First-principles data

Within DFT (LDA), Cd2SSe in P4/mmm (remark: doubtful) is found to have a density of states within about 0.2 eV of the Fermi level of 0.164 states/eV per atom.

P_S (site 5 of 5) in Sn4S5Se3 in P1 (1-in-10 replacement) was studied in vdW-DF-C09 (remark: doubtful: it includes the strain energy of another functional's geometry), where its substitution energy equals 2.2 eV.

V_Ga^0 (site 2 of 3) in InGa3As2Sb2 in P3m1 (+1.6% biaxial (0001) strain, 32-atom supercell, elemental reference states) was studied in PW91 (remark: doubtful: it includes the strain energy of another functional's geometry), where its formation energy equals 2.2 eV.

Within DFT-r2SCAN, Nb_Hf in Ba2HfZrO6 in P4/mmm (1-in-4 replacement) (remark: doubtful: the moment doesn't fit the electron count, so bands are partly filled on this k-mesh) is found to have a net spin moment of the cell of 0.630 μB and a largest spin moment on one atom of 0.224 μB.